Computed values

Calculations on a (10-1) slab of monoclinic ScTa2C3 (scandium tantalum carbide) [C2/m] with r²SCAN yield a specific surface energy of 1.62 J/m².